Computed values

Task: estimate the PBEsol result for a neutral H interstitial in GeSi3C3Sn (P3m1, No. 156) (simulation box of 48 atoms) (remark: doubtful: the cells may differ in a second way, such as a distortion that only some of them made, so their differences needn't come from the stated change).
Answer: density of states within about 0.4 eV of the Fermi energy 0.124 states/eV per atom

Q: What does MS-PBEl give for a substitutional Zn impurity at the Co site in TaCo2Al (Fm-3m, No. 225) (sublattice concentration 1/16) (remark: doubtful: the average over energy may be far from the value at the Fermi level itself, and can even change the other way)?
A: The density of states within about 0.4 eV of the Fermi energy is 0.242 states/eV per atom and the near-EF spin polarization is 59.55 %.

Task: estimate the r2SCAN result for a substitutional Sb impurity at the Sn site in BaPtGaSn2 (I4mm, No. 107) (25% Sb doping).
Answer: density of states within about 0.4 eV of the Fermi energy 0.332 states/eV per atom

Task: estimate the PBEsol result for V2Ni8AlGa (P-1, No. 2) (remark: doubtful: it relaxed to a cell whose proportions differ from the given one's by over 8%).
Answer: density of states within about 0.4 eV of the Fermi energy 0.851 states/eV per atom, Hill shear modulus 83.39 GPa, isotropic Young's modulus in the Voigt–Reuss–Hill (VRH) scheme 221.3 GPa, largest normal-mode wavenumber at the simulation cell's Brillouin-zone center 397.1 cm-1, mixing enthalpy with respect to C2/m VNi4Al and C2/m VNi4Ga -2.617 meV/atom and Poisson's ratio (Voigt–Reuss–Hill average) 0.327

Q: What does HISS give for In4Se3S2 (C2/m, No. 12)?
A: The density of states within about 0.4 eV of the Fermi energy is 0.197 states/eV per atom.

Task: estimate the PBEsol result for a substitutional Mg impurity at the Ga site in CsCl-type CoGa (sublattice concentration 1/16).
Answer: density of states within about 0.4 eV of the Fermi energy 0.579 states/eV per atom

Task: estimate the PBEsol result for a neutral O interstitial in Au2CuIn2Sn (R3m, No. 160) (simulation box of 24 atoms).
Answer: density of states within about 0.4 eV of the Fermi energy 0.360 states/eV per atom

Task: estimate the LDA result for a neutral Rh vacancy in Y3Rh2AuZn3 (P31m) (27-atom cell).
Answer: density of states within about 0.4 eV of the Fermi energy 0.631 states/eV per atom

Q: What does optB88-vdW give for MgZr3Ir2NiGa2 (Amm2)?
A: The density of states within about 0.4 eV of the Fermi energy is 0.570 states/eV per atom.

Task: estimate the r2SCAN result for a substitutional Cu impurity at the Ir site in Ta4Ir (I4/m, No. 87) (sublattice concentration 1/5).
Answer: density of states within about 0.4 eV of the Fermi energy 0.681 states/eV per atom

Task: estimate the r2SCAN result for a neutral Fe vacancy defect (site 1 of 3) in Fe4Ir2GaGe (P-4m2, No. 115) (simulation box of 32 atoms).
Answer: density of states within about 0.4 eV of the Fermi energy 0.508 states/eV per atom, near-EF spin polarization -31.52 %, total magnetic moment per cell 41.59 μB and largest atomic spin magnetic moment 2.949 μB

Q: What does r²SCAN+D3(BJ) give for TaNbW6S12Se4 (Imm2)?
A: The density of states within about 0.4 eV of the Fermi energy is 0.195 states/eV per atom and the mixing enthalpy with respect to P-6m2 NbW3S6Se2 and P-6m2 TaW3S6Se2 is -0.276 meV/atom.

Q: What does optB88-vdW give for trigonal BaSi2 (P-3m1)?
A: The density of states within about 0.4 eV of the Fermi energy is 0.229 states/eV per atom.

Q: What does HSE06 give for a substitutional Al impurity at the Ga site (5-fold site) in Ba2Zn4Ga3Ge (C222, No. 21) (sublattice concentration 1/9)?
A: The density of states within about 0.4 eV of the Fermi energy is 0.377 states/eV per atom.

Q: What does r2SCAN give for a neutral Ni vacancy defect (6-fold site) in ScNiAl (P31m, No. 157) (simulation box of 27 atoms)?
A: The density of states within about 0.4 eV of the Fermi energy is 0.612 states/eV per atom.

Q: What does MGGAC give for a substitutional Li impurity at the Cu site in Rh4CuAl3 (Pmmm, No. 47) (sublattice concentration 1/4)?
A: The density of states within about 0.4 eV of the Fermi energy is 0.355 states/eV per atom.

Task: estimate the r2SCAN result for Hf substituting for In in Nb3In (Pm-3n) (1 in 8).
Answer: density of states within about 0.4 eV of the Fermi energy 1.134 states/eV per atom

Q: What does PBEsol give for a substitutional N impurity at the C site (next to 4 Ge) in Ge6Si5C3 (Cm, No. 8) (sublattice concentration 1/6)?
A: The density of states within about 0.4 eV of the Fermi energy is 0.123 states/eV per atom.

Task: estimate the SCAN+rVV10 result for Mg6GaSn (P4/mmm, No. 123).
Answer: density of states within about 0.4 eV of the Fermi energy 0.371 states/eV per atom

Task: estimate the r2SCAN result for Co2Cu4Al (Cm).
Answer: density of states within about 0.4 eV of the Fermi energy 0.482 states/eV per atom, near-EF spin polarization -39.43 % and largest atomic spin magnetic moment 1.898 μB

Q: What does r2SCAN give for a substitutional Os impurity at the Ru site in RuRh5Ni2 (I4/mmm, No. 139) (sublattice concentration 1/4)?
A: The density of states within about 0.4 eV of the Fermi energy is 1.037 states/eV per atom, the near-EF spin polarization is -14.03 %, the total magnetic moment per cell is 22.62 μB and the largest atomic spin magnetic moment is 1.299 μB.

Q: What does mBEEF give for a substitutional Li impurity at the Mg site in MgZnGaAl2 (I4mm, No. 107) (sublattice concentration 1/5)?
A: The density of states within about 0.4 eV of the Fermi energy is 0.222 states/eV per atom.

Task: estimate the HSE06 result for a substitutional Hf impurity at the Zr site in Sr2ZrAlO6 (Fm-3m, No. 225) (sublattice concentration 1/4).
Answer: density of states within about 0.4 eV of the Fermi energy 0.367 states/eV per atom

Q: What does PBEsol give for perovskite LaTiO3 (Pnma, No. 62)?
A: The density of states within about 0.4 eV of the Fermi energy is 0.466 states/eV per atom.

Task: estimate the PBEsol+U result for a neutral O interstitial in Rh3Cu (C2/m, No. 12) (simulation box of 32 atoms).
Answer: density of states within about 0.4 eV of the Fermi energy 1.190 states/eV per atom

Task: estimate the PBEsol result for Au substituting for Ag in AgTaS3 (Cmcm) (1 in 6).
Answer: density of states within about 0.4 eV of the Fermi energy 0.070 states/eV per atom

Task: estimate the HSE06 result for a neutral H interstitial in Ca2Pt4GaSi3 (P-4m2) (40-atom cell).
Answer: density of states within about 0.4 eV of the Fermi energy 0.383 states/eV per atom

Q: What does PBEsol give for a substitutional In impurity at the Si site (4-fold site) in Sr2Zn4GeSi3 (P-4m2, No. 115) (sublattice concentration 1/12) (remark: doubtful)?
A: The density of states within about 0.4 eV of the Fermi energy is 0.192 states/eV per atom.

Q: What does HSE06 give for a neutral O interstitial in Zr4N3 (I4/mmm, No. 139) (simulation box of 35 atoms)?
A: The density of states within about 0.4 eV of the Fermi energy is 0.347 states/eV per atom.

Task: estimate the r²SCAN+SOC result for a substitutional Hf impurity at the Ta site (15-fold site) in Ta3GaC (Cmcm, No. 63) (sublattice concentration 1/18).
Answer: density of states within about 0.4 eV of the Fermi energy 0.333 states/eV per atom

Q: What does HSE06 give for Si substituting for Sn (site 3 of 3) in Ru5Sn7 (I4mm) (1 in 21)?
A: The density of states within about 0.4 eV of the Fermi energy is 0.512 states/eV per atom.

Task: estimate the r2SCAN result for a substitutional vanadium impurity at the Nb site in TiNbRu2 (P4/mmm, No. 123) (sublattice concentration 1/8) (remark: doubtful: the cells may differ in a second way, such as a distortion that only some of them made, so their differences needn't come from the stated change).
Answer: density of states within about 0.4 eV of the Fermi energy 0.738 states/eV per atom